Computed values

| Formula | Space group | System | Method | Electron affinity [eV] |
|---|---|---|---|---|
| monoclinic ethylenediammonium tetrachlorocadmate (100) surface | P21/c | terminated by H over 2 H, from the bulk band edges | r2SCAN+rVV10 | 2.39 |
| triclinic As4O20Zr3 (1-11) surface | P-1 | terminated by O (out of 3 O) over 2 O (out of 3 O) and O, from the bulk band edges | HSE | 5.09 |
| BaCaZnP2 | Cmc21 | (010) surface, ending in Ba over P, from the bulk band edges | HSE | 1.39 |
| tetragonal Cd3Hg2S4Se (100) surface | I-4m2 | terminated by Cd3Hg2S4Se over Cd3Hg2S4Se, from the bulk band edges | HSE | 5.12 |